At the transition-state theory on optB88-vdW//r2SCAN+rVV10 level, the reaction Si3H8 → SiH2(SiH3)* + SiH3* on amorphous HfO$_2$ with 6.7 OH/nm² (supercell area 1.19 nm², p$_{gas}$ = 10 Pa) (remark: r2SCAN+rVV10 missed its lab check on sticking probabilities; a higher saddle may lie on the way; a lower path may exist; one patch of a glass that a learned potential made; other bonds change too; the product can fall back, so it assumes a further step that takes 1 s; with estimated vibrations) shows a log₁₀ of the net reaction rate per surface site (s⁻¹) at 150 °C, side reactions ignored of -8.8, a log₁₀ of the net reaction rate per surface site (s⁻¹) at 250 °C, side reactions ignored of -10.0, a log₁₀ of the net reaction rate per surface site (s⁻¹) at 350 °C, side reactions ignored of -10.8 and a log₁₀ of the net reaction rate per surface site (s⁻¹) at 450 °C, side reactions ignored of -11.4.

At the transition-state theory on optB88-vdW//r2SCAN+rVV10 level, the reaction Ru(tmm)(CO)3 → C7H5O3Ru* + H* (by C-H scission; Ru(tmm)(CO)3 = tricarbonyl(trimethylenemethane)ruthenium) at a full inhibitor layer of phenol (bound by phenol → C6H5O* + ½ H2; 2.5 per nm²) on bare Ru(0001) surface (supercell area 1.57 nm², p$_{gas}$ = 10 Pa) (remark: not checked against measurements; with estimated vibrations) shows a decadic logarithm of the rate coefficient in s⁻¹ for reaction out of the adsorbed state at 250 °C of -10.2.

At the transition-state theory on optB88-vdW//r2SCAN+rVV10 level, the reaction C4H7O* + H2O → butanal + OH* at a full inhibitor layer of butanal (bound by butanal → C4H7O* + ½ H2; 5.6 per nm²) on pristine TiN(100) (supercell area 1.78 nm², p$_{gas}$ = 10 Pa) (remark: r2SCAN+rVV10 missed its lab check on layers' densities and losses; includes a rearrangement of the surface) shows an Arrhenius activation energy referenced to the adsorbed state at 250 °C of 0.59 eV and a decadic logarithm of the rate coefficient in s⁻¹ for reaction out of the adsorbed state at 250 °C of 8.0.

At the HSE06-D3(BJ)//r2SCAN+rVV10 level, the reaction [C8H17O3P]H* + Ru(EtCp)2 → [C8H17O3P]Ru(EtCp)* + EtCpH (Ru(EtCp)2 = bis(ethylcyclopentadienyl)ruthenium) at a full inhibitor layer of octylphosphonic acid (bound by OctPO3H2 + OH* → PC8H18O3* + H2O; 4.1 per nm²) on amorphous SiO$_2$ with 4.1 OH/nm² (surface cell area 1.45 nm²) (remark: not checked against measurements; from a constrained structure, not a true saddle; one patch of a glass that a learned potential made; the slab has a lower form) shows a transition-state level, with the zero of energy at the separated reactants of 5.53 eV and an activation barrier from the adsorbed state of 6.17 eV.

At the transition-state theory on rev-vdW-DF2//r2SCAN+rVV10 level, bis(ethylcyclopentadienyl)ruthenium adsorbed on pristine NiAl(110) (supercell area 0.92 nm², p$_{gas}$ = 10 Pa) (remark: not checked against measurements; crowded by its periodic images) shows a common logarithm of the fraction of sites occupied by the intact molecule at equilibrium at 250 °C, disregarding reactions of -5.3.

At the r2SCAN+rVV10 level, the reaction Hf(NMe2)4 → Hf(NMe2)3* + NMe2* (Hf(NMe2)4 = tetrakis(dimethylamido)hafnium) at a full inhibitor layer of imidazole (bound by imidazole → C3H3N2* + ½ H2; 6.1 per nm²) on bare W(110) surface (surface cell area 1.48 nm²) (remark: not checked against measurements; from a constrained structure, not a true saddle) shows a transition-state level, with the zero of energy at the separated reactants of 4.73 eV, an activation barrier from the adsorbed state of 5.47 eV and a transition-state energy difference between the inhibited and uninhibited surfaces (inhibited − uninhibited, each at its best site) of 8.31 eV.

According to transition-state theory on optB88-vdW//r2SCAN+rVV10, the reaction Ru(EtCp)2 → C14H17Ru* + H* (by C-H scission; Ru(EtCp)2 = bis(ethylcyclopentadienyl)ruthenium) at a full inhibitor layer of aniline (bound by aniline → C6H6N* + ½ H2; 3.9 per nm²), less one molecule per cell, on bare Cu(100) surface (supercell area 1.01 nm², p$_{gas}$ = 10 Pa) (remark: not checked against measurements; assumes that the H is carried off; crowded by its periodic images; the inhibitors move aside, over an unknown barrier; with estimated vibrations) has a log₁₀ of the net reaction rate per surface site (s⁻¹) at 150 °C, side reactions ignored of -3.2, a log₁₀ of the net reaction rate per surface site (s⁻¹) at 250 °C, side reactions ignored of -2.8 and a log₁₀ of the net reaction rate per surface site (s⁻¹) at 350 °C, side reactions ignored of -2.4.

At the r2SCAN+rVV10 level, H2 adsorbed on amorphous Si3N4 with 4.3 NH2 and 4.3 NH per nm², carrying the product of N-H* + Ru(dmpd)2 → N-Ru(dmpd)* + Hdmpd (surface cell area 1.16 nm²) (remark: not checked against measurements; one patch of a glass that a learned potential made; the precursor's own reaction is doubtful; the slab has a lower form) shows a non-dissociative adsorption energy (negative if bound) of -0.18 eV.